intermetallic Ru3Ga in No. 139, (100) surface, 3.7 Å thick by PBEsol => work function 4.76 eV